Calculated properties

## La2SeSCl2 (Pmn2_1, no. 31)
DFT (r2SCAN) results
V/N: 24.7 Å³/atom

## intermetallic Co3Ni (Pm-3m, no. 221), P = 4.5 GPa
DFT (r2SCAN) results
remark: without LO-TO splitting
maximum zone-center phonon frequency (no LO-TO splitting): 272 1/cm

## PbCd3Zn2Se6 (lead cadmium zinc selenide) (Cm, no. 8)
DFT (PBEsol) results
static dielectric constant: 13.6

## Cr2AlB (chromium aluminum boride) (P6_3/mmc, no. 194), uniaxial strain ε = +1.6% along [11-20]
r²SCAN+rVV10 results
V/N: 11.3 Å³/atom

## BaCF (C2/m, no. 12)
DFT (r2SCAN) results
E_form: -2.17 eV atom⁻¹

## FeSi-type ruthenium monosilicide (P2_13, no. 198), uniaxial strain ε = -0.5% along [110]
DFT (r2SCAN) results
remark: without LO-TO splitting
maximum zone-center phonon frequency (no LO-TO splitting): 449 1/cm

## ScBiV2O8 (scandium bismuth vanadium oxide) (I-4m2, no. 119)
DFT (r2SCAN) results
average electron effective mass: 1.38 m_0

## intermetallic LaScNi2Ga2 (P-3m1, no. 164), using the LaScNi2Sn2 cell parameters
DFT (r2SCAN) results
average of the 10 shortest interatomic distances from the Ga site: 2.933 Å